Calculated properties

MS1 run on rock-salt InAs [Fm-3m], at 4 GPa finished: DOS near EF (about ±0.2 eV) = 0.516 states/eV per atom, average Fermi velocity = 8.972 10⁵ m/s
SOGGA run on F6GeNb [Fm-3m, #225] (remark: doubtful: the average over energy may be far from the value at the Fermi level itself, and can even change the other way) finished: DOS near EF (about ±0.2 eV) = 1.736 states/eV per atom
MACE-MPA-0 (machine-learned potential) run on Co2Ni9Pt [P4/mmm, #123] finished: arithmetic mean of the Voigt and Reuss shear moduli = 102.6 GPa, Young's modulus E in the Hill approximation = 266.8 GPa, C11 = 313.4 GPa, C12 = 176.4 GPa, C13 = 176.6 GPa, C33 = 311.2 GPa
GGA-PBEsol run on Ca4SSe3 [R-3m, #166] finished: atomic volume = 24.6 Å³/atom
PBEsol+D3 run on Ag2Cs3I [P4/mmm, #123], uniaxial strain ε = +1.5% along [100] finished: calculated band gap = 0.26 eV
PET-OMat-S (machine-learned potential) run on Ag2MgSc4Zn [R-3m, #166] finished: atomic volume = 20.5 Å³/atom
GGA-PBEsol run on Ba3Ni2O6 [I4/mmm, #139], -2.4% isotropic strain within the (100) plane (remark: doubtful) finished: avg. in-plane stress (+ = tension) = -3.313 GPa
LDA run on Au6GaZn [Pmmm, #47] (remark: doubtful: it includes the strain energy of another functional's geometry) finished: energy relative to the Fmmm ordering = 1.935 meV per atom
DD-r2SCANH run on O3PbZr [Amm2, #38], uniaxial strain ε = +1.5% along [001] finished: calculated minimum direct band gap = 4.619 eV
LDA run on Pb2SeSn2Te3 [C2/m, #12] finished: calculated minimum direct band gap = 0.176 eV
WC run on C2CaCoFe [I-4m2, #119] finished: DOS near EF (about ±0.2 eV) = 0.422 states/eV per atom
WC run on BaGa2GeO6 [R3, #146], R3-ordered, unlike-pair fraction 33% (remark: doubtful: it includes the strain energy of another functional's geometry) finished: energy relative to the R-3 ordering with 67% unlike pairs = 82.59 meV per atom
GGA-PBEsol run on FeRh2S4 [P-1, #2] finished: atomic volume = 14.6 Å³/atom
r²SCAN run on Al3Ni5 [P3m1, #156] finished: DOS near EF (about ±0.2 eV) = 0.788 states/eV per atom, near-EF spin polarization = -47.90 %, arithmetic mean of the Voigt and Reuss shear moduli = 63.37 GPa, Young's modulus E in the Hill approximation = 167.8 GPa, C11 = 240.3 GPa, C12 = 123.5 GPa; vs experimental value: Al3Ni5 (Cmmm): Young's modulus 196 GPa
GGA-PBEsol run on AlCdCsP2 [C2/m, #12] finished: atomic volume = 27.6 Å³/atom
HSE run on HgMg3Se4 [Pmm2, #25], constrained to the Cd3HgSe4 lattice (remark: doubtful) finished: hole effective mass (harmonic mean over directions) = 0.712 m0